[GGA-PBEsol] AlN in P63mc, ordered alloy with Ga on 1 of 2 Al sites, wurtzite structure, neutral AlGaN2 cell of symmetry P3m1, Ga fills whole (0001) planes, in tension along [0001], other stresses relaxed (remark: not checked against measurements; earlier instabilities weren't tested): ideal tensile strength (first maximum of the true stress) = 37.0 GPa, engineering strain corresponding to the ideal tensile strength = 15 %, change in ideal tensile strength relative to the pure host = -9.9 %